First-principles data

Within r2SCAN, Sr2RuRhSi2 (space group P-4m2) (remark: doubtful: it relaxed to a cell whose proportions differ from the given one's by over 8%) is found to have a bulk elastic modulus of 36 GPa.
rhombohedral CaIrGaAl (space group R3m) was studied in PBEsol, where its bulk elastic modulus equals 76 GPa.
Within MACE-MPA-0+D3(BJ) (machine-learned potential), monoclinic RuInI6 (space group C2) is found to have a bulk elastic modulus of 13 GPa.
tetragonal Ti2Ni2Al (space group P4/mbm) was studied in EAM (force field), where its bulk elastic modulus equals 90 GPa.
Within PBEsol, cubic K2VBr6 (space group Fm-3m) is found to have a bulk elastic modulus of 16 GPa.
Within PBEsol, orthorhombic LaCo2GeN (space group Cmcm) is found to have a bulk elastic modulus of 158 GPa.
orthorhombic Sr2CaGa2Ge2 (space group Immm) was studied in PET-OMat-S (machine-learned potential), where its bulk elastic modulus equals 39 GPa.
tetragonal HgP2 (space group P43212) was studied in PET-MAD-S 1.6 (machine-learned potential), where its bulk elastic modulus equals 53 GPa.
Within PBEsol, cubic Zn3CuS4 (space group P-43m) is found to have a bulk elastic modulus of 81 GPa.
tetragonal Ti2WB2 (space group P4/mbm) was studied in PBEsol, where its bulk elastic modulus equals 245 GPa.
Within MACE-MPA-0 (machine-learned potential), Cu4SiGeSe6 (space group Cm) is found to have a bulk elastic modulus of 55 GPa.
In experiments on ZnAl2O4 (spinel, Fd-3m), the bulk modulus is 204 GPa (powder, 298 K, isothermal, third-order Birch-Murnaghan fit, high-pressure X-ray diffraction). orthorhombic ZnAl2O4 (space group Cmcm) was studied in SevenNet-0+D3(BJ) (machine-learned potential), where its bulk elastic modulus equals 209 GPa.
When Au (Fm-3m) is measured, the bulk modulus is 167 GPa. Within r2SCAN, cubic Au (space group Fm-3m) is found to have a bulk elastic modulus of 154 GPa.
CuAgSn2Zn2Mn2Se8 (space group C2) was studied in SevenNet-0 (machine-learned potential), where its bulk elastic modulus equals 45 GPa.
Within MACE-MPA-0 (machine-learned potential), orthorhombic LaY3PtCu3 (space group Pmm2) is found to have a bulk elastic modulus of 62 GPa.
hexagonal Ti2NiAl3 (space group P63/mmc) was studied in SevenNet-0 (machine-learned potential), where its bulk elastic modulus equals 142 GPa.
orthorhombic Ag3AsSe4 (space group Pmn21) was studied in PET-MAD-S 1.6 (machine-learned potential), where its bulk elastic modulus equals 38 GPa.
monoclinic Mn3Co2IrSi6 (space group C2/m) was studied in r2SCAN, where its bulk elastic modulus equals 256 GPa.
trigonal PtAgBi2 (space group P-3m1) was studied in PET-OMAD-S (machine-learned potential), where its bulk elastic modulus equals 79 GPa.
ScPd2Zn3 (space group P6/mmm) was studied in PET-MAD-S 1.6 (machine-learned potential), where its bulk elastic modulus equals 107 GPa.
Ru8SiGe7 (space group R3) was studied in MACE-MPA-0 (machine-learned potential), where its bulk elastic modulus equals 172 GPa.
Within PBEsol, tetragonal ScTiNi2 (space group P4/mmm) is found to have a bulk elastic modulus of 137 GPa.
monoclinic CoPdHf3Si4 (space group Cm) was studied in PET-OMat-S (machine-learned potential), where its bulk elastic modulus equals 159 GPa.
Within PBEsol, monoclinic Ti5O2 (space group C2/c) is found to have a bulk elastic modulus of 178 GPa.